Computed values

At the ωB97M-V/SMD//B3LYP-D4 with no outer waters level, the [BiF4(H2O)]⁻ anion in water (distorted square-pyramidal geometry, singlet state) shows a lowest Bi–F Wiberg bond index of 0.38, a largest Bi–F Wiberg bond order of 0.49 and a Bi–O(H2O) WBI of 0.15.
According to HSE06-D3//r2SCAN+rVV10, SiCl4 adsorbed on amorphous SiO2 with 4.1 OH per nm² (coverage 0.69 per nm², intact) (remark: the same calculation in r2SCAN+rVV10 missed its lab check; one small patch, and a learned potential made the glass; the surface is metastable, as it has a lower form) has an energy of adsorption, negative when adsorption is favorable of -0.78 eV.
At the HSE06-D3(BJ)//r2SCAN+rVV10 with a ωB97M-V cluster correction level, the reaction B(CH3)3(g) → B(CH3)2* + CH3* (dissociative adsorption) at the two atoms of one dimer (bare Si and bare Si) on otherwise H-covered Si(001)-2×1 (2.36 nm² cell) (remark: not checked against measurements) shows an adsorption energy E_ads of the reactant (negative = exothermic) of -0.37 eV and an energy change on forming the product from the separated reactants of -2.27 eV.
According to r2SCAN + transition-state theory with r2SCAN vibrations, IrSi in Pnma (0.2 at.% excess Ir) (remark: this method missed its lab check on diffusion in compounds; the perfect crystal would probably distort at 0 K; the crystal distorts easily, so it may depend on the cell; may not be converged with the cell's size; a lower path may exist) has an Arrhenius activation energy of the b-axis mass-transport diffusion coefficient of complete formula units (not a tracer coefficient) at 300 °C of 2.17 eV, a base-10 logarithm of the formula-unit diffusion coefficient for net, non-tracer transport along [010], in cm²/s, at 100 °C of -33.9, a base-10 logarithm of the formula-unit diffusion coefficient for net, non-tracer transport along [010], in cm²/s, at 300 °C of -23.7, a base-10 logarithm of the formula-unit diffusion coefficient for net, non-tracer transport along [010], in cm²/s, at 400 °C of -20.9, a b-axis D_0 of the net-transport diffusivity of complete formula units, not tracer of 3e-05 cm²/s and a ΔV* of the net-transport diffusivity of whole formula units (not tracer), along b of 0.72 atomic volumes.
At the rev-vdW-DF2 level, Si(nPr)(OMe)3 adsorbed on bare Mo(110) (adsorbed as the whole molecule, 0.65 per square nanometre) (remark: the same calculation in r2SCAN+rVV10 missed its lab check; at best metastable, as a reacted form is lower in r2SCAN+rVV10) shows an energy of adsorption, negative when adsorption is favorable of -1.62 eV.
According to LDA, Pca2_1 ZrO2:Ge with 6.25% Ge on the cation sublattice and 3.12% uncompensated O vacancies on the O sublattice (stress-free, single Zr30Ge2O62 special quasirandom structure, collective polarization reversal through the Pbcm intermediate with oxygen crossing the cation planes) (remark: the same calculation in r2SCAN+rVV10 missed its lab check; real films switch at far lower fields) has an intrinsic coercive field from max. dE/dP along the path, forward switching of 12.9 MV/cm and an intrinsic switching field from the maximum slope of the energy path, backward of 13.0 MV/cm.
At the ωB97X-D3(BJ) level, gaseous TiBr3 (name: titanium tribromide) shows an energy of zero-point vibrations of 0.078 eV.
At the r2SCAN+rVV10 level, NO adsorbed on hydroxylated anatase TiO2(001) with 4.7 × 10¹⁴ terminal OH per cm² (adsorbed as the whole molecule, 0.78 per square nanometre) (remark: the real surface's reconstruction is left out) shows an adsorbate net charge from Bader analysis of 0.04 e, a change in vacuum level on adsorption of -0.16 eV and a size of the Hirshfeld-partitioned spin moment on the adsorbed species of 0.87 Bohr magnetons.
According to harmonic transition-state theory on r2SCAN+rVV10//rev-vdW-DF2, N2H4* + Cl* → NH2NH* + HCl* on Ru(0001) (6.9 Cl/nm² precoverage) (surface cell area 1.02 nm²) (remark: the same calculation in rev-vdW-DF2 missed its lab check on clean surfaces' barriers; the barrier may be too high, as the path starts above the reactants' lowest state) has a log₁₀(k_1/s⁻¹), forward step, per site with θ = 1 for each adsorbed reactant, T = 200 °C of -1.6, a log₁₀(k_1/s⁻¹), forward step, per site with θ = 1 for each adsorbed reactant, T = 300 °C of 1.4 and a log₁₀(k_1/s⁻¹), forward step, per site with θ = 1 for each adsorbed reactant, T = 400 °C of 3.5.
According to PBE0-D3(BJ), the gas-phase reaction [BCl2(OtBu)]2 → 2 BCl2(OtBu) (remark: not checked against measurements) has an enthalpy of dissociation at 298 K of 45.5 kJ mol⁻¹ and a ΔrS(298 K, 1 bar) of 229 J/(mol K).
At the r2SCAN level, C substituting for N in sinoite (disilicon dinitride oxide) (global-minimum configuration found for each charge state) (remark: the supercell may bias an open shell's anisotropy; not checked against measurements) shows an algebraically smallest eigenvalue of P_ij, the elastic dipole tensor, in the 0 charge state (positive if the crystal expands) of 2.1 eV, an intermediate eigenvalue of the elastic dipole tensor in charge state 0 (positive for lattice expansion) of 4.4 eV and a largest eigenvalue of the defect force-dipole tensor at charge 0 (positive when the defect expands the lattice) of 6.4 eV.
At the RPBE//rev-vdW-DF2 level, the surface step TiF2* + H* → TiF* + HF* on the Si/Ti-terminated (0001) face of Ti5Si3 (remark: this method puts whole depositions too far uphill; its magnetic state may differ from rev-vdW-DF2's; the program warned about an electronic state) shows a ΔE_rxn (species adsorbed separately) of 2.85 eV.
According to HSE06 on r2SCAN geometries, an O atom (bonded to 1 In and 2 Ga; 3.25 Å from the defect) at interstitial H (charge +1; as a hydroxyl; nearest metals Ga at 2.3 Å, Zn at 2.6 Å, Zn at 2.8 Å, Ga at 3.3 Å and In at 3.5 Å) in underdense amorphous InGaZnO4 of density 5.24 g/cm³ (remark: such values missed their lab check; a learned potential made the glass) has a ¹⁷O quadrupolar coupling constant C_Q of 4.61 MHz.
According to ωB97M(2)//PBE0-D3(BJ), the gas-phase reaction Si(CH2SiMe3)(NMe2)3 → Si(NMe2)3 + CH2SiMe3 has a BDE at 298 K of 395.4 kJ mol⁻¹.
At the detailed balance with unit sticking on optB88-vdW//rev-vdW-DF2 level, AlH2(CH3) on Al/Sc-terminated Al3Sc(111) (remark: the same calculation in rev-vdW-DF2 missed its lab check on binding energies; some starts fell apart, so it may be short-lived) shows a log10 of the desorption rate constant in s⁻¹ at 200 °C of -3.0, a log10 of the desorption rate constant in s⁻¹ at 300 °C of 0.5 and a log10 of the desorption rate constant in s⁻¹ at 400 °C of 2.8.
According to r2SCAN-D4/SMD//B3LYP-D4, the breaking of the In-P bond in a cluster model of InP, In(OH)2(H2O)-PH2, on reaction with OH⁻ in the aqueous phase (3 further explicit waters, etchant at 1 mol/L, an alternative to the lowest path found, hydrolysis) (remark: this method missed its lab check; the metal has fewer neighbors than in many solids, so may react far more easily than its film; the metal may hold too few waters; ωB97M-V's barriers on metals are below measured ones) has a ΔG‡(25 °C, largest rise from reactants or any earlier minimum) of 111.9 kJ mol⁻¹.
At the ωB97M-V//ωB97X-D3(BJ) level, the gas-phase dissociation In(hmds) → In + hmds (hmds: bis(trimethylsilyl)amido) (remark: not checked against measurements) shows a ΔE_diss(0 K) of 3.50 eV.
According to TASK, O vacancy with added N near the amorphous Al2O3/amorphous In3GaZn2O8 interface (depth in a-In3GaZn2O8 = 2.6 Å, relative to interface 1) (remark: one site in one model; a metastable level in HSE06; the glass itself may hold the carrier; includes a wider rearrangement of the stack; the same calculation in HSE06 missed its lab check) has a (+2/+1) charge transition level above the a-In3GaZn2O8 VBM of 1.24 eV and a (0/-1) charge transition level above the a-In3GaZn2O8 VBM of 0.96 eV.
At the r2SCAN-D4//ωB97X-D3(BJ) level, the gas-phase ion-pair formation e⁻ + Rh(allyl) → Rh⁺ + allyl⁻ + e⁻ (remark: not checked against measurements; an atom's spin-orbit lowering may be too small) shows an E_th (thermochemical, 0 K) of 10.36 eV.
According to DD-r2SCAN, Ga on Sn's site in rutile SnO2 in P42/mnm (in its lowest form at each charge) (remark: not checked against measurements) has a (0/-1) thermodynamic transition level above the valence band edge of 1.32 eV, a pressure coefficient of ε(0/-1) − E_V of -6 meV/GPa and a d[E_C − ε(0/-1)]/dP of 59 meV/GPa.
According to TASK on r2SCAN geometries, InGaZnO4:Sb (R3m) at a doping concentration of 7.7×10²⁰ cm⁻³ (6.25% of Zn replaced) (Ga and Zn on separate crystal planes, periodically arranged neutral dopants, cell fixed to the undoped r2SCAN one, site point group m, spin-orbit interaction omitted) (remark: not checked against measurements; one dopant per cell can't show mixed charge states) has a ratio of free-electron concentration to dopant concentration of 1.
According to r2SCAN, Ru substituting for Zr in monoclinic zirconia in No. 14 (M_tot = 1 μ_B at q = -1, M_tot = 0 μ_B at q = -2) (remark: such barriers missed their lab check, and real ones can be far lower) has a height of the crossing point above the initial-state minimum in the configuration coordinate diagram, electron capture at q = -1 of 0.00 eV and a Marcus activation energy for electron capture by the defect in charge state -1 of 0.00 eV.
According to transition-state theory on rev-vdW-DF2//r2SCAN+rVV10, the etch step CH3Cl(g) → CH3 (on 1 Pt) + Cl (on 3 Pt) (CH3Cl breaking its C-Cl bond) on (111)-oriented platinum with a clean surface (1.07 nm² surface cell) (remark: not checked against measurements; its electronic state is in doubt) has a common logarithm of the reaction frequency per free site in s⁻¹ at 25 °C, gas supplied at 1 Torr of -10.4, a common logarithm of the reaction frequency per free site in s⁻¹ at 250 °C, gas supplied at 1 Torr of -4.9, a common logarithm of the reaction frequency per free site in s⁻¹ at 600 °C, gas supplied at 1 Torr of -1.7, a log10(k/s⁻¹) from the adsorbed state at 25 °C of -7.6, a log10(k/s⁻¹) from the adsorbed state at 250 °C of 0.9 and a log10(k/s⁻¹) from the adsorbed state at 600 °C of 5.5.
At the HSE06 level, nitrogen incorporated in place of oxygen in an amorphous In-Ga-O network (In-to-Ga ratio of 1 to 2) (at an O site originally bonded to Ga at 1.79 Å, Ga at 1.83 Å) (remark: a learned potential made the glass; not checked against measurements, and a related check on crystals missed; a single hole may be bound too weakly; one site in one model) shows an effective correlation energy U of -0.20 eV.
At the ωB97X-D3(BJ) level, the transition state of the gas-phase reaction Al(CH3CH(CH3)O)(CH3)2 + Si(OH)(CH3)(OSiH3)2 → Al(OSi(CH3)(OSiH3)2)(CH3CH(CH3)O)(CH3) + CH4 (singlet path; second reactant: a molecular model of a silanol beside a methyl; surface modeled: a low-k organosilicate) shows a r(H–C) for the bond being formed of 1.52 Å and a Mayer bond order of the forming H-C bond of 0.36.
At the ωB97M-V without VV10//ωB97X-D3(BJ) level, gaseous SnH3(OSiMe3) (name: trihydrido(trimethylsiloxo)tin) shows a dipole moment μ of 1.20 D.
According to ωB97X-D3(BJ), the gas-phase oxidative addition WCp2 + Si2H6 → W(SiH3)2Cp2 has a Hirshfeld charge q_W in reactant 1 of 0.20 e, a reactive silicon–silicon bond length in the second reactant of 2.33 Å, a bond order (Mayer) of the second reactant's Si-Si bond involved in the reaction of 0.95 and a Hirshfeld charge of the reacting Si atom in the second reactant of 0.2 e.
According to PBEsol, site-exchange disorder in Pd2Al3 in No. 164 (chemical long-range order 0.00 on a scale from 0 for random to 1 for ordered) (remark: the lattice partly rebuilt itself on relaxing; a cell changed shape, which a film might not allow; not fully relaxed) has a smallest nearest-neighbour separation between palladium atoms of 2.64 Å, a smallest separation between any palladium atom and its nearest aluminum neighbour of 2.35 Å and a smallest nearest-neighbour separation between aluminum atoms of 2.50 Å.
According to r2SCAN, S_Nb at the unstable stacking fault along the 1/2[1-11] slip path on (110) in niobium (Nb) in No. 229 has a Bader charge of S at the site nearest the fault plane of -1.38 e, a nearest-neighbor distance of S on the site nearest the fault plane of 2.572 Å, a net atomic charge of S from Bader analysis, far from the fault of -1.29 e, a shortest interatomic distance to S at a site far from the fault of 2.542 Å and a V_rel (far from the fault) of -4.7 Å^3.
According to r2SCAN with semicore states, an O atom (bonded to 3 In and 1 Zn at 2.01 to 2.21 Å) in amorphous mixed oxide of indium, gallium and zinc in the atomic proportions 2:1:1 (defect-free, melt-quenched sample 7) (remark: such values missed their lab check; a learned potential made the glass) has a ¹⁷O quadrupolar coupling constant C_Q of -1.50 MHz.
According to r2SCAN+rVV10//rev-vdW-DF2, the reaction Pt(MeCp)(CH3)3* → Pt(MeCp)(CH2)(CH3)2* + H* on Si-terminated PtSi(011) (axes b < a < c) (remark: the same calculation in rev-vdW-DF2 missed its lab check) has an activation energy from the adsorbed reactant of 1.54 eV and an apparent activation barrier, referenced to the gas-phase reactant of 0.29 eV.
At the HSE06 level, a vacancy of Mo in free-standing monolayer MoS2 (2H) under 4% biaxial tension (remark: such values missed their lab check) shows a (0/-1) thermodynamic transition level above the valence band edge of 0.84 eV, a (0/-1) thermodynamic transition level below the conduction band edge of 0.44 eV, a vacuum-aligned ε(0/-1) of -5.31 eV, a (-1/-2) thermodynamic transition level above the valence band edge of 1.83 eV, a (-1/-2) thermodynamic transition level below the conduction band edge of -0.55 eV and a vacuum-aligned ε(-1/-2) of -4.32 eV.